Simulation summary

Crystal & Space group & System & Method & Remark & Result \\
\hline
O diffusion along the coincidence interface of Ir(111) with O-terminated α-quartz SiO2(0001) & - & matched at 13:4 surface cells, rotated by 13.9°, SiO2 strained by -0.4% and -0.4% & DFT-PBEsol & the same calculation in r2SCAN missed its lab check; an idealized interface & relative energy of substitutional O, referenced to the most stable O state there 0.06 eV \\
baddeleyite (ZrO2) & - & Tc on the Zr site (Tc_Zr), charge -3, spin 1, about C1 symmetry, nucleus: O with 1 Tc at 2.07 Å and 3 Zr at 2.09 to 2.25 Å, 2.07 Å from the atom with the most spin & DFT-HSE06 & this charge is never the stable one; the ground state is unsure & integrated p spin density inside the atomic PAW sphere 0.031 electrons \\
O vacancy near the interface of HfO2/SiO2 on Si(001) (model 2) & - & 2.0 Å into the amorphous HfO2 from interface 3, the second interface of SiO2 with HfO2, at a site bonded to 3 Hf & TASK & one site in one model; shallow levels aren't counted; the defect moves or rebonds away from this site; a lower structure may be missing & charge state of lowest formation energy over the whole Si band gap 2 e \\
clean Rh(111) & - & ordered monolayer of the phosphonic acid C12H24F3O3P (R-PO(OH)2 → RPO3H* + ½ H2, R = 12,12,12-trifluorododecyl), 3.22 molecules per nm², 1 per cell & BEEF-vdW on rev-vdW-DF2 geometries & this kind of calculation missed its lab check; such changes were mostly too negative & overlayer-induced change in work function ΔW -0.64 eV \\
wurtzite AlN & P63mc & Zr on Al's site next to a vacancy of Al, charge -1, spin 1/2, about C1 symmetry, nucleus: Al with 4 N at 1.88 to 1.90 Å, 4.6 Å from the atom with the most spin & PBEsol on HSE06 geometries & the isotropic part lacks core polarization & a_iso(²⁷Al) 5.93 MHz; axial part b of the aluminum-27 hyperfine interaction (A∥ = A_iso + 2b) 1.23 MHz \\
zinc-blende AlAs & F-43m & vacancy of Al, net spin 2 μB at charge +1 and 3 μB at charge 0, in a metastable form at charge +1 & DFT-HSE06 & the same atoms are lower as another defect; may be a broken-symmetry spin state; the spin is unsure & ΔQ in the one-dimensional configuration coordinate diagram (+1/0) 3.77 amu^½ Å; ΔR_max between charge states +1 and 0 0.21 Å \\
HfN (hafnium nitride) & Fm-3m & suspended (111)-oriented film, 1.17 nm in thickness,, 9 atomic layers, both faces Hf-terminated, in a competing spin state with moments of up to 0.1 μB that sum to 0.21 μB & PBEsol on rescaled r²SCAN geometries & functionals differ widely on its moments & energy above the non-magnetic state per 9-atom cell 0.001 eV \\
diffusion of tin along the Σ3 (111)[1-10] symmetrical tilt grain boundary in body-centered cubic molybdenum & - & - & RPBE & the same calculation in r2SCAN missed its lab check & ΔE_seg (reference: most stable solute site in bulk Mo, negative = segregation favored) -1.04 eV \\